With r²SCAN+rVV10, we obtain for α-Al$_2$O$_3$(1$\bar{1}$02) (initially bare) after replacement of 1.6 O/nm² with 2 F per O (surface unit cell of 1.22 nm²) (remark: a rebuilt layer, which a real surface needn't reach) a modification-induced vacuum level shift, measured against the potential deep inside the slab of 0.63 eV.